DFT results

compound & space group & functional & result \\
\hline
Ce2PbH2 & I4/mmm & r2SCAN & Ce–H nearest-neighbor distance 2.37 Å; Ce–Pb nearest-neighbor distance 3.44 Å \\
monoclinic Ba$_2$AgAl$_3$ & Cm & r2SCAN & Ag–Al nearest-neighbor distance 2.63 Å; nearest-neighbour spacing d(Al–Al) 2.67 Å; Ba–Ag nearest-neighbor distance 3.48 Å; Ba–Al nearest-neighbor distance 3.54 Å \\
Hf4AsTe5 & C2/m & r2SCAN+rVV10 & Hf–As nearest-neighbor distance 2.61 Å; Hf–Te nearest-neighbor distance 2.85 Å \\
tetragonal Zr$_4$NbGa$_3$ & I4/mcm & r2SCAN & nearest-neighbour spacing d(Ga–Ga) 2.66 Å; nearest-neighbour spacing d(Nb–Nb) 2.66 Å; Nb–Ga nearest-neighbor distance 2.75 Å; Zr–Ga nearest-neighbor distance 2.87 Å \\
orthorhombic MnCo$_4$Al$_3$ & Pmmm & r2SCAN & Co–Al nearest-neighbor distance 2.44 Å; Mn–Co nearest-neighbor distance 2.46 Å \\
tetragonal LaNiRhGaAs & P4/nmm & r2SCAN & Ni–As nearest-neighbor distance 2.42 Å; Rh–As nearest-neighbor distance 2.50 Å; Rh–Ga nearest-neighbor distance 2.51 Å; La–Ni nearest-neighbor distance 3.18 Å \\
Sc4Mn2Cu3C3 & C2/c & r2SCAN & Mn–C nearest-neighbor distance 1.98 Å; Sc–C nearest-neighbor distance 2.26 Å; nearest-neighbour spacing d(Cu–Cu) 2.40 Å \\
monoclinic MgAg$_6$Ga$_5$ & C2/m & r2SCAN & Ag–Ga nearest-neighbor distance 2.79 Å; Mg–Ag nearest-neighbor distance 2.82 Å \\
FeCu2Al4 & I4/mmm & r2SCAN & Fe–Al nearest-neighbor distance 2.45 Å; Cu–Al nearest-neighbor distance 2.53 Å \\
monoclinic CsRb$_2$K$_3$F$_6$ & C2/m & r2SCAN & K–F nearest-neighbor distance 2.63 Å; Rb–F nearest-neighbor distance 2.80 Å; Cs–F nearest-neighbor distance 2.90 Å \\
monoclinic KTl$_2$NpBr$_6$ & P2$_1$/c & r2SCAN+U & Np–Br nearest-neighbor distance 2.91 Å; K–Br nearest-neighbor distance 3.23 Å; Tl–Br nearest-neighbor distance 3.28 Å \\
AmVSi2O7 & C2 & r2SCAN+U & Si–O nearest-neighbor distance 1.61 Å; V–O nearest-neighbor distance 1.96 Å; Am–O nearest-neighbor distance 2.29 Å \\
cubic ordered Ba$_{0.25}$Sr$_{0.75}$Ag & Im$\bar{3}$m & r2SCAN & Ba–Ag nearest-neighbor distance 3.41 Å; Sr–Ag nearest-neighbor distance 3.41 Å \\
K3PuF6 & P21/c & r2SCAN+U & Pu–F nearest-neighbor distance 2.27 Å; K–F nearest-neighbor distance 2.57 Å \\
KAmNb6Cl18 & R3 & r2SCAN+rVV10 & Nb–Cl nearest-neighbor distance 2.44 Å; Am–Cl nearest-neighbor distance 2.74 Å; K–Cl nearest-neighbor distance 3.32 Å \\
monoclinic Fe$_3$GaB & C2/m & r2SCAN & nearest-neighbour spacing d(B–B) 1.87 Å; Fe–B nearest-neighbor distance 2.10 Å; Fe–Ga nearest-neighbor distance 2.43 Å \\